Simulation summary

the reaction MoO2Br* → MoOBr* + O* on Mo(110)
functional: rev-vdW-DF2
remark: this method puts whole depositions too far uphill
ΔEr (each adsorbed species calculated separately): -0.65 eV

Nb in Im-3m, Mn on Nb's site at the coherent twin boundary on (112), after sliding sideways from the ideal structure
functional: r2SCAN
magnetic moment of the manganese atom on the lattice site closest to the fault: 3.38 μ_B
magnetic moment of Mn far from the fault: 3.34 μ_B

single gas-phase pair of neutral Hf and Pb atoms, lowest electronic state found, positive if the Pb end is positive
functional: scalar-relativistic r2SCAN
dipole moment at R = 0.45 Å: -2.51 D
dipole moment at R = 0.5 Å: -2.36 D
dipole moment at R = 0.6 Å: -5.45 D
dipole moment at R = 0.7 Å: -6.29 D
dipole moment at R = 0.8 Å: -5.58 D
dipole moment at R = 0.9 Å: -5.55 D

gaseous Ta2(OiPr)8(OMe)2 in the saturated vapor over solid Ta2(OiPr)8(OMe)2, molecular crystal, space group P-1, 1 formula unit per primitive cell
functional: PBE0-D4//rev-vdW-DF2
remark: the same calculation in rev-vdW-DF2 missed its lab check on differences between like compounds; melting and decomposition are ignored; this method overstates metal-organics' vapor pressures, on average over tenfold; a very soft mode may overstate the entropy and pressure
yi at T_sat(1 Torr): 0.32

YPt2In in P63/mmc, r2SCAN structure
functional: HSE06
average Fermi velocity: 7.02 ×10⁵ m/s

Ru(CH3C(O)CC(CH3)O) adsorbed on Ru/Si-terminated CsCl-type RuSi(110)
functional: rev-vdW-DF2
remark: this method missed its lab check
formation energy w.r.t. Ru(s) + CH4(g) + H2O(g) + H2(g): 5.99 eV

superlattice of alternating (111) layers of perovskite SrTiO3 and CaZrO3, 3 and 1 cation planes in turn, stress-free, space group R3
functional: HSE06 on r2SCAN+rVV10 geometries
remark: not checked against measurements
calculated E_gap: 4.15 eV

interstitial Cl in a-InGaZnO4 cooled at a rate of 3 K ps⁻¹, at a site where it rests at charge -1 as a chloride ion, with Cl bonded to Ga at 2.47 Å, Zn at 2.79 Å, Zn at 2.81 Å, Fermi level at the conduction band minimum, against ½Cl2
functional: DD-PBE0
remark: a learned potential made the glass; not checked against measurements; one site in one model
E^f (q = -1): -0.64 eV